Calculated properties

Sc2PtAl4Sn2 (space group I4/mmm)
functional: SevenNet-0 (machine-learned potential)
G_VRH: 15.67 GPa
VRH-averaged elastic modulus E: 44.09 GPa
elastic constant C11: 109.9 GPa
elastic constant C12: 56.54 GPa
elastic constant C13: 62.20 GPa
elastic constant C33: 128.1 GPa

Ge7Si5 (space group Pm, No. 6)
functional: SCAN
atomic volume: 22 Å³/atom